Calculated properties

alpha-quartz SiO2 (space group P3221), S on O's site next to a vacancy of Si, charge -2, atom: S with 1 O at 1.71 Å and 1 Si at 2.13 Å, part of the defect by HSE06 ΔSCF on r2SCAN geometries (remark: such values missed their lab check, which had only other elements) → ΔEB(S 2p) relative to S_O (q = 0) -0.86 eV
gaseous Y(NH2)3, name: triamidoyttrium by ωB97M-V without VV10//ωB97X-D3(BJ) → μ 0.00 D
hydroxylated MgO(111), with 13.1 bridging OH per nm², reaction O-H* + InMe3 → O-InMe2* + CH4 (first ligand exchange), simulation cell of area 0.91 nm² by transition-state theory on HSE06-D3(BJ)//r2SCAN+rVV10 (remark: r2SCAN+rVV10 missed its lab check on barriers) → lg(k/s⁻¹) for passage over the barrier from the adsorbed state at 100 °C 2.4, lg(k/s⁻¹) for passage over the barrier from the adsorbed state at 200 °C 4.6, lg(k/s⁻¹) for passage over the barrier from the adsorbed state at 300 °C 6.0, lg(k/s⁻¹) for passage over the barrier from the adsorbed state at 400 °C 7.0
bare Si(100), with buckled dimers (p(2×2)), one impact of a neutral 25 eV H atom, incident along the normal, aimed at a point 0.1 Å from the highest Si atom, on a line that passes 0.10 Å from Si at the top and 1.82 Å from Si 1.4 Å below the top, slab at 0 K by r2SCAN molecular dynamics (remark: not checked against measurements; the pseudopotentials make the closest collision's repulsion too low; one trajectory, not a mean) → kinetic energy of the scattered H 21.42 eV, energy ratio E1/E0 of the scattered H projectile 85.7 %, H reflection angle (from the surface normal) 19 degrees, H scattering angle on reflection (0 = undeflected) 161 degrees
TiN(100) (clean surface), Ru atom (bonded to 7 C) of intact adsorbed tricarbonyl(1,3-cyclohexadiene)ruthenium, adsorbed at a surface density of 0.86 × 10¹⁴ per cm² by r2SCAN ΔSCF on r2SCAN+rVV10 geometries (remark: not checked against measurements; less sure for a transition metal in a compound) → core-level Ru 3d5/2 binding-energy shift (relative to Ru bonded to 7 C in gaseous Ru(chd)(CO)3, after adding the adsorbate-free surface's work function) -2.81 eV, initial-state part of the Ru 3d5/2 shift (relative to Ru bonded to 7 C in gaseous Ru(chd)(CO)3, after adding the adsorbate-free surface's work function) -0.80 eV, final-state (screening) part of the Ru 3d5/2 shift (relative to Ru bonded to 7 C in gaseous Ru(chd)(CO)3, after adding the adsorbate-free surface's work function) -2.01 eV
an O vacancy near the interface of amorphous Al2O3 on bixbyite In2O3(001), 0.1 Å into the amorphous Al2O3 from interface 1 by HISS (remark: one site in one model; a metastable level in HSE06; a nearby site is lower; a lower state of another sort isn't counted; includes a wider rearrangement of the stack; a lower structure may be missing; the same calculation in HSE06 missed its lab check) → +2/+1 thermodynamic transition level with respect to the VBM of bixbyite In2O3 3.42 eV
trigonal lithium metaniobate, substitutional La on the Li site by G0W0 from r2SCAN + r2SCAN relaxation energies (remark: less sure for a partly filled d or f shell; the carriers may be the host's own; a charge may not be stable; the host's gap is unsure; not converged with the cell's size; not checked against measurements) → charge-state transition level (+3/+2) referenced to the VBM 0.44 eV
Al on the Hf sublattice paired with a missing O atom at the 180° ferroelectric domain wall on (010) in polar orthorhombic (Pca2₁) HfO2, wall propagation by O passage through the cation plane, tetragonal mode flipped with zero polar-layer shift (local Pbca stacking), total defect charge +1, sites (0, 0, 0) and (-0.25, -0.25, 0.25) of the nonpolar prototype cell, 3-fold O site, areal pair density 1/(53 Å²) by HSE06 on r2SCAN+rVV10 geometries (remark: not checked against measurements; the wall slides freely from some places; a lower path may be missing; uncorrected for its images' field, which can attract the wall) → ΔE_barrier for the DW to pass the defect, overall, easier direction 1.144 eV, overall DW propagation barrier across the defect site (harder direction) 1.145 eV
[Al(CH3CH(CH2)CH3)2(Me-amd)] adsorbed on a (110)-oriented CoAl substrate with a mixed Al/Co terminating layer, Me-amd: N,N'-dimethylacetamidinate by rev-vdW-DF2 (remark: the program warned about an electronic state) → intra-adsorbate C–H bond length 1.15 Å, longest carbon-nitrogen bond length in the adsorbate 1.48 Å, intra-adsorbate Al–N bond length 2.23 Å
the reaction Ni(CH2CHCH2)* + H* → Ni* + CH3CHCH2* on Al/Ni-terminated NiAl(110) by rev-vdW-DF2 (remark: this method puts whole depositions too far uphill) → reaction energy for separately adsorbed reactants and products 0.68 eV
B in place of one Ru atom 4.2 Å below the Al/Ru-terminated RuAl(110) surface, B relaxes off the site by RPBE on rescaled rev-vdW-DF2 geometries (remark: the same calculation in rev-vdW-DF2 missed its lab check on pure metals) → substitutional incorporation energy (B source: gaseous BH3 minus 3/2 H2, Ru sink: crystalline Ru) 1.34 eV
W native oxide, modeled as a-WO3 with 4.1 OH/nm², MoO2Cl2 adsorbed on a full inhibitor layer of butanethiol (bound by BuSH + OH* → C4H9S* + H2O; 4.1 per nm²), lateral cell area 1.46 nm², under 10 Pa of gas by transition-state theory on HSE06-D3(BJ)//r2SCAN+rVV10 (remark: not checked against measurements; one patch of a glass that a learned potential made; with estimated vibrations) → common logarithm of the fraction of sites occupied by the intact molecule at equilibrium at 400 °C, disregarding reactions -7.3
TiO2:Al (rutile, 2 Al_Ti + 1 V_O in 8 f.u.), most energetically favorable configuration examined, (100) film with +2% biaxial misfit strain, symmetry P1 by r2SCAN+rVV10 (remark: not checked against measurements) → normalized projection of the VBM onto O atoms 0.98, proportion of the conduction band edge derived from titanium states 0.90, proportion of the conduction band edge derived from oxygen states 0.09
Cu2O(100) with 5.6 bridging OH/nm² (model of native copper oxide), reaction [C5H7O2]* + Ru(tmm)(CO)3 → [C5H7O2]Ru(tmm)(CO)2* + CO (Ru(tmm)(CO)3 = tricarbonyl(trimethylenemethane)ruthenium) at a full inhibitor layer of acetylacetone (enol) (bound by Hacac + OH* → C5H7O2* + H2O; 2.8 per nm²), supercell area of 1.43 nm² by r2SCAN+rVV10 (remark: not checked against measurements) → energy change of reaction from isolated reactants to adsorbed products 0.99 eV
zinc-blende GaAs (space group F-43m), interstitial Zn, charge +2 by HSE → radial distance R of the 4 nearest As atoms from Zn 2.51 Å, Zn–As stretching force constant for the 4 nearest As neighbors 3.3 eV/Å², radial distance R of the 6 nearest Ga atoms from Zn 2.93 Å, Zn–Ga stretching force constant for the 6 nearest Ga neighbors 1.6 eV/Å²
titanium monosilicide (TiSi) (space group Pnma), freestanding 0.54-nm-thick (010)-oriented thin film, 3 ML, T = 300 K, I ∥ [100] by r²SCAN (remark: not checked against measurements) → ballistic Landauer conductance per unit width at μ − EF = -0.2 eV 2.88 G₀/nm, ballistic Landauer conductance per unit width at μ − EF = -0.1 eV 1.49 G₀/nm, ballistic Landauer conductance per unit width at μ − EF = +0.1 eV 1.73 G₀/nm, ballistic Landauer conductance per unit width at μ − EF = +0.2 eV 2.05 G₀/nm
second transition state in the aqueous cleavage of the Si-N bond of Si(NHSiH3)2(OH)-NHSiH3 (a cluster model of silicon nitride) by HF2⁻ with NH4⁺, 3 further explicit waters, etchant at 1 mol/L, its parts already together, associative path; at this point: Si-N breaks by B3LYP-D4/C-PCM → Si–N distance to the leaving group 2.678 Å, imag. freq. (abs. value) 56 cm-1
disilicon dinitride oxide (Si2N2O) (space group Cmc2_1), O antisite on the N site, charge 0, spin 1/2, about C1 symmetry, nucleus: O with 2 Si at 1.63 Å, part of the defect, 2.9 Å from the atom with the most spin by HSE (remark: this charge is never the stable one) → ¹⁷O A_iso 0.07 MHz, electron–nuclear dipolar coupling constant T for ¹⁷O (A∥ = A_iso + 2T) -0.16 MHz, nuclear quadrupole coupling constant of ¹⁷O -5.19 MHz, quadrupole asymmetry parameter 0.35, N↑ − N↓ in the atom's Voronoi cell 0.000 electrons
pristine amorphous Al2O3, MoF6 adsorbed, lateral cell area 1.11 nm², under 10 Pa of gas by transition-state theory on HSE06-D3(BJ)//r2SCAN+rVV10 (remark: not checked against measurements; one patch of a glass that a learned potential made; the adsorbed molecule has a nearly broken bond) → common logarithm of the fraction of sites occupied by the intact molecule at equilibrium at 250 °C, disregarding reactions 0.0
elemental rhodium (Rh) (space group Fm-3m), F_i at the 1/2⟨110⟩ 60° dislocation, Burgers vector b = 1/2⟨110⟩, ξ = ⟨110⟩, glide on (111), linear defect density of 1 per 8.0 Å by GGA-PBEsol → dNN(F) in the bulk 1.97 Å, Löwdin partial charge of F in bulk material -0.39 e
supported cluster of 6 copper atoms on bare β-Mo2N(001), lowest-energy structure found, unreacted with the surface by RPBE (remark: the same calculation in r2SCAN+rVV10 missed its lab check; the flat form isn't level) → energy per atom to break the cluster up completely into isolated adatoms on the surface 0.11 eV, adatom detachment energy (one atom, final state an isolated adatom) -0.04 eV, E/atom above the bulk metal 0.30 eV, cohesive energy per atom of the adsorbed cluster, including its bonding to the surface, vs. free atoms (positive = bound) 2.74 eV, reaction energy for dissociation into adsorbed fragments of 3 and 3 atoms 0.65 eV
gaseous MoO2Cl(AsH3), name: (arsine)chlorodioxomolybdenum by ωB97M-V//ωB97X-D3(BJ) (remark: not checked against measurements; a ground state's spin is unsure) → EA_ad 1.87 eV
amorphous Si3N4 with surface densities of 4.3 NH2 and 4.3 NH per nm², reaction Ru(tmm)(CO)3 → Ru(tmm)(CO)2* + CO (Ru(tmm)(CO)3 = tricarbonyl(trimethylenemethane)ruthenium) at a full inhibitor layer of benzenethiol (bound by PhSH + NH2* → C6H5S* + NH3; 3.4 per nm²), less one molecule per cell,, supercell area of 1.16 nm² by rev-vdW-DF2//r2SCAN+rVV10 (remark: not checked against measurements; its edge-sharing tetrahedra may be unusually reactive; one patch of a glass that a learned potential made; the slab has a lower form) → energy change of reaction from isolated reactants to adsorbed products 1.07 eV, ΔEr for non-interacting reactants going to non-interacting products 1.21 eV
carbon (C) (space group Fd-3m), ISF lying in the (111) plane, n = 2×10²⁰ cm⁻³ by r²SCAN (remark: not checked against measurements) → fault energy per unit area 304 mJ/m²
lone ruthenium adatom on suspended monolayer 1H-MoSe2 with one Mo vacancy and its entire first Se coordination shell of six atoms also vacant by r2SCAN+rVV10 (remark: this method missed its lab check; includes a lasting relaxation of the sheet; the empty opening is metastable) → ΔETS for atom permeation, referenced to the gas-phase atom -6.04 eV, E_f of the penetration transition state (μ_Ru = bulk Ru) 0.63 eV, ΔETS for passing through the sheet (ref. adatom on pristine sheet) -3.57 eV
polar orthorhombic (Pca21) HfO2 with Mn on 6.25% of the cation sites and compensating vacancies on 3.12% of the O sites, stress-free, one quasi-random Hf30Mn2O62 cell by HSE (remark: not checked against measurements) → cell length a 5.239 Å, lattice constant b 5.030 Å, c lattice parameter 5.089 Å
ZnO:Zr (P6₃mc) with [Zr] = 5.9×10²⁰ cm⁻³ (1.39% of Zn sites), without spin-orbit coupling, periodic arrangement of neutral dopant atoms, undoped bulk r2SCAN cell dimensions by LAK on r2SCAN geometries (remark: the same calculation in HSE06 missed its lab check) → Burstein–Moss shift ΔEBM (undoped host, rigid bands, same electron concentration) 1.319 eV, optical mass for the same number of electrons added to the frozen bands of the undoped host 0.469 mₑ, unscreened free-carrier plasma energy from rigid filling of the undoped host's conduction bands to the same electron concentration 1.86 eV
H adatom on free-standing monolayer GaS by rev-vdW-DF2 → charge state with the lowest formation energy at midgap EF 1 e
gaseous GeCl(SMe2), name: chloro(dimethyl sulfide)germanium by ωB97M-V//ωB97X-D3(BJ) (remark: not checked against measurements) → EA_ad (anion is a loosely bound fragment complex) 0.74 eV
fluorite-type cobalt disilicide, substitutional Be on the Co site by GGA-PBEsol (remark: not checked against measurements) → relaxation volume -0.4 Å^3, biaxial strain coefficient of the formation energy, (001) plane, tensile strain positive 4 meV/%, slope of defect formation energy vs. axial tensile strain, uniaxial stress in the [100] direction 1 meV/%
bare Ru(0001), reaction Ru(cymene)(chd) → C16H21Ru* + H* (by C-H scission; Ru(cymene)(chd) = (1,3-cyclohexadiene)(p-cymene)ruthenium) at a full inhibitor layer of butanethiol (bound by BuSH → C4H9S* + ½ H2; 5.7 per nm²), less one molecule per cell,, 1.57 nm² cell by r2SCAN+rVV10 (remark: an unconfirmed saddle) → Bader charge of the reacting Ru atom at the transition state 0.09 e, Bader charge of the reacting C atom at the transition state -0.17 e, Bader charge of the reacting H atom at the transition state -0.05 e
bare Co(0001) versus amorphous SiO2 with 4.1 OH per nm², initial uptake of MoCl5 after the inhibitor acetylacetone (enol) (100 Pa; a layer with a one-molecule gap in each cell wherever it stays), precursor at 10 Pa by transition-state theory on r2SCAN+rVV10 (no better than guessing on published processes) (remark: this method missed its lab check on sticking probabilities; first steps on ideal surfaces, not a film's selectivity; one patch of a glass that a learned potential made; the slab has a lower form; this approach missed its lab check on selectivity; uptake on Co(0001) may be too high; uptake on SiO2 may be too low) → log10 of the uptake selectivity for Co(0001) over SiO2 (ratio of rates) at 250 °C 1.0, log10 of the uptake selectivity for Co(0001) over SiO2 (ratio of rates) at 400 °C 1.8, log10 of the uptake selectivity for Co(0001) over SiO2 (ratio of rates) at 550 °C 2.2